Simulation summary

Rb2LiGdF6 [Fm-3m] | r²SCAN | electron DOS effective mass: 36 m_0 | effective conduction band density of states (300 K): 5.3e+21 per cm³ | energy of the next same-spin conduction band above the lowest conduction band: 0.15 eV | ΔE from CBM to opposite-spin CBM: 0.91 eV | hole effective mass mh*: 8.8 m_0 | m*_DOS,h: 21 m_0
MnFeCoAl [F-43m, no. 216] | r²SCAN | R at λ = 450 nm: 41 % | R at λ = 550 nm: 55 % | R at λ = 633 nm: 56 % | R at λ = 650 nm: 56 %
Tl2OsCl2F4 [C2/m, no. 12] | r²SCAN | minimum Os–F interatomic distance: 1.91 Å | minimum Os–Cl interatomic distance: 2.35 Å | minimum Tl–F interatomic distance: 2.75 Å
sodium metasilicate [Cmc2_1, no. 36] | r²SCAN | mean Na Bader volume: 8.7 Å³ | mean Si Bader volume: 2.9 Å³ | mean O Bader volume: 18.7 Å³
TiMnFe2Ir2Al2 [C2] | r²SCAN | second-order elastic constant C44: 130 GPa | second-order elastic constant C55: 126 GPa | second-order elastic constant C66: 139 GPa | second-order elastic constant C15: 3.9 GPa | second-order elastic constant C25: 0.4 GPa | second-order elastic constant C35: 5.4 GPa
C8H12N2NiO4S2 [P21] | r2SCAN+rVV10 | net magnetic moment μ: 0.07 μ_B/atom
Tl2Cu3RhF12 [C2/m, no. 12] | r²SCAN | mean atomic volume: 15.2 A^3/atom
Ba10MnRu4O20 [I4/mmm, no. 139], 99Ru nuclear gamma resonance (NGR) spectrum | r²SCAN | average isomer shift relative to Ru metal: -0.34 mm/s
CuPdSbSe3 [P2_12_12_1, no. 19] | r2SCAN+SOC | energy separation of the spin-split valence bands: 35 meV | conduction-band spin splitting: 14 meV
Y2PtAs2 [P6_3mc, no. 186] | r²SCAN | Drude plasma energy ħΩ_p: 1.86 eV | rms electron group velocity at EF: 4.58 ×10⁵ m/s | product of resistivity and mean free path: 67.2 ×10⁻¹⁶ Ω m² | minimum plasma frequency: 1.85 eV | largest principal plasma frequency: 1.86 eV | figure of merit ρλ along the optimal transport axis: 61.1 ×10⁻¹⁶ Ω m²
Ca2NpVO6 [P2_1/c, no. 14] | r2SCAN+U | number of electrons in occupied 6d states per Np atom: 1.7 | occupied Np 6d band centre relative to the VBM: -4.93 eV | number of electrons in occupied 5f states per Np atom: 3.7 | occupied Np 5f band centre relative to the VBM: -2.33 eV | number of electrons in occupied 3d states per V atom: 3.1 | occupied V 3d band centre relative to the VBM: -2.49 eV
C10H8Br4Cu2S8 [P2_1/c, no. 14] | r2SCAN+rVV10 | formation enthalpy: 0.00 eV per atom